{"compound": "AlCu (11-20) surface", "space_group": "P-6m2", "system": "6.9 Å thick film", "method": "vdW-DF-cx", "electronic DOS in a window of about ±0.2 eV centered on the Fermi energy [states/eV per atom]": 0.348}
{"compound": "NaAlSi", "system": "(100) film, about 8 Å thick, with Sn for the outermost Al", "method": "PBEsol", "electronic DOS in a window of about ±0.2 eV centered on the Fermi energy [states/eV per atom]": 0.158}
{"compound": "ordered Ta0.5Nb0.5N (100) surface", "space_group": "Imm2", "system": "7.3 Å thick film", "method": "PBE", "electronic DOS in a window of about ±0.2 eV centered on the Fermi energy [states/eV per atom]": 0.496}
{"compound": "CoPd2Ni (110) surface", "space_group": "Pmm2", "system": "8.5 Å thick film", "method": "r2SCAN", "electronic DOS in a window of about ±0.2 eV centered on the Fermi energy [states/eV per atom]": 0.929, "spin polarization near the Fermi level [%]": -70.25, "maximum local spin moment [μ_B]": 2.223}
{"compound": "AuCuSn2", "space_group": "Pnnm", "system": "(010) surface, 10.9 Å film", "method": "rev-vdW-DF2", "electronic DOS in a window of about ±0.2 eV centered on the Fermi energy [states/eV per atom]": 0.428}
{"compound": "TaAg", "space_group": "P4/nmm", "method": "PBEsol", "electronic DOS in a window of about ±0.2 eV centered on the Fermi energy [states/eV per atom]": 0.807, "average vF [10⁵ m/s]": 4.197}
{"compound": "TiWN", "space_group": "P3m1", "system": "(11-20) surface, 7.5 Å film", "method": "PBEsol", "electronic DOS in a window of about ±0.2 eV centered on the Fermi energy [states/eV per atom]": 0.685}
{"compound": "MnBiInTe4", "space_group": "R3m", "system": "sheet, N = 2 layers", "method": "PBE+D3(BJ)", "electronic DOS in a window of about ±0.2 eV centered on the Fermi energy [states/eV per atom]": 0.338, "spin polarization near the Fermi level [%]": 19.11, "maximum local spin moment [μ_B]": 4.094}
{"compound": "Si2CGe (11-20) surface", "space_group": "P3m1", "system": "8.6 Å thick film", "method": "PBE", "electronic DOS in a window of about ±0.2 eV centered on the Fermi energy [states/eV per atom]": 0.169}
{"compound": "CdZn", "system": "(11-20) film, about 9 Å thick", "method": "LDA", "remark": "doubtful", "electronic DOS in a window of about ±0.2 eV centered on the Fermi energy [states/eV per atom]": 0.407}
{"compound": "rhombohedral Sb (0001) surface", "space_group": "R-3m", "system": "14.7 Å thick film", "method": "LDA", "electronic DOS in a window of about ±0.2 eV centered on the Fermi energy [states/eV per atom]": 0.131}
{"compound": "CoNiCu", "space_group": "Imm2", "method": "PBEsol", "electronic DOS in a window of about ±0.2 eV centered on the Fermi energy [states/eV per atom]": 1.159, "average vF [10⁵ m/s]": 2.364, "spin polarization near the Fermi level [%]": -73.25, "maximum local spin moment [μ_B]": 1.676}